* TaRh(101) surface in P4/mmm, film thickness 4.6 Å: HISS+SOC calculated bandgap energy 0.0 eV [lab value: bulk TaRh (phase not stated): band gap 0 eV (a metal, no gap)]
* InGaAlAs3(11-20) surface in P3m1, film thickness 6.2 Å: r2SCAN surface energy γ 0.7 J m⁻²